When a Ca-on-Yb substitution (9-fold site) in Ag₃Yb₅ (Fmmm, No. 69) (1/20 substitution) is calculated with SOGGA11 (remark: doubtful: it includes the strain energy of another functional's geometry), the substitution energy E_sub is 0.03 eV. When Zn₂MnN₃ (Cmc2₁, No. 36) is calculated with r2SCAN+rVV10 (remark: not the ground state), the highest spin moment of any atom is 1.769 Bohr magnetons. We ran rev-vdW-DF2 on Nb2MoWS6Se2 (P1) and found that its formation energy from the elements is -1.02 eV/atom. We ran r²SCAN on CuSc₂Si₃ (Fmmm, No. 69) and found that its a is 7.463 Å, its cell parameter along the b axis is 7.808 Å and its c-axis lattice parameter is 13.53 Å. When a (11-20) film of PtPdNi2 (about 8 Å thick) is calculated with optB88-vdW, the work function φ is 4.90 eV. We ran PET-OMat-S (machine-learned potential) on CoLa₄Te₂ (I4/mmm, No. 139) and found that its bulk modulus B0 is 43 GPa. We ran r²SCAN on Ga₂Sc₂La (Fmmm, No. 69) and found that its mean density of states in a window of roughly ±0.4 eV centred on EF is 0.876 states/eV per atom. When Pd substituting for Al (6-fold site) in delta-Al3Ni2 (P-3m1) (1 in 18) is calculated with r²SCAN, the a is 4.021 Å, the c-axis lattice parameter is 4.862 Å, the ⟨dNN⟩ (dopant site, 6-fold coordination) is 2.517 Å and the ΔV_atom/V_atom is 0.784 %. When WSeTe (Pmmn, No. 59) is calculated with rVV10, the formation energy from the elements is -0.20 eV/atom. When a Mo-on-Nb substitution (site 2 of 2) in Nb₃Ta₂CN₄ (P6̄m2, No. 187) (1/12 substitution) is calculated with PET-OMAD-S (machine-learned potential), the substitution energy E_sub is 1.34 eV. We ran r2SCAN+SOC on a (112̄0)-oriented surface of SnTaSe₂ (P6̄m2, No. 187) (d_slab = 5.1 Å) and found that its surface energy is 0.86 J/m². When a (001)-cut slab of WTa₂ (thickness t ≈ 10 Å) is calculated with HSEsol, the work function φ is 4.05 eV.